Calculated properties

## tetragonal HfNi₄B₄ (P4₂/nmc, tetragonal)
DFT-r2SCAN results
450 nm reflectance: 41 %
550 nm reflectance: 58 %
633 nm reflectance: 56 %
650 nm reflectance: 55 %

## monoclinic CsAuCl₄ (C2/c, monoclinic)
r2SCAN+rVV10 results
⟨q_Bader⟩(Cs): 0.88 e
⟨q_Bader⟩(Au): 0.84 e
⟨q_Bader⟩(Cl): -0.43 e

## orthorhombic KNbO₃ (Amm2, orthorhombic)
DFT-r2SCAN results
electron effective mass along a: 0.37 mₑ
c-axis electron effective mass: 0.76 mₑ
electron mass parallel to the b-axis: 0.99 mₑ

## orthorhombic Ca₂InAlSe₅ (Cmc2₁, orthorhombic)
r2SCAN+rVV10 results
effective hole mass along the crystallographic c axis: 0.81 mₑ
hole eff. mass (a direction): 1.6 mₑ
effective mass of holes in the b direction: 5.1 mₑ

## Ac2Pu2O7 (Fd-3m)
r2SCAN shifted to the HSE06 gap results
optical absorption edge at 10 μm⁻¹ (direct transitions only): 3.60 eV
α_direct at λ = 589 nm: 0.00 per μm
ideal solar cell efficiency η (thickness L = 0.5 μm, direct absorption): 2.4 %

## Mg3Cu2Zn (P4/mmm)
DFT-r2SCAN results
resistivity–mean free path product along the worst axis: 9.97 ×10⁻¹⁶ Ω m²

## tetragonal ZrNb₂Al₄ (I4/mmm, tetragonal)
DFT-r2SCAN results
E_f: -0.47 eV per atom

## orthorhombic Ni₃VSe₂S₂ (Cmm2, orthorhombic)
DFT-r2SCAN results
volume per atom: 19.0 Å^3/atom

## Ba2TbSbO6 (Fm-3m)
DFT-r2SCAN results
remark: 4f levels left out
calculated direct gap E_g^dir: 4.71 eV
calculated E_g^SOC: 4.70 eV
calculated lowest direct bandgap including spin-orbit interaction: 4.70 eV

## orthorhombic Sr₂ErGaS₅ (Cmc2₁, orthorhombic)
DFT-r2SCAN results
effective mass of holes in the b direction: 0.55 mₑ
hole eff. mass (a direction): 2.5 mₑ
effective hole mass along the crystallographic c axis: 3.1 mₑ

## NaAc2NbO6 (P21/c)
DFT-r2SCAN results
r2SCAN band gap before spin-orbit correction: 4.05 eV

## RaRuTeO6 (P312)
DFT-HSE06 results
calculated E_g: 2.22 eV